Simulation summary

According to RPBE at r²SCAN's lattice, Si on As's site next to a vacancy of As in zinc-blende GaAs in F-43m (charge +2, Cs symmetry) has an average Si–Ga bond length (4 bonds of the defect Si, 64-site supercell, single k-point) of 2.361 Å.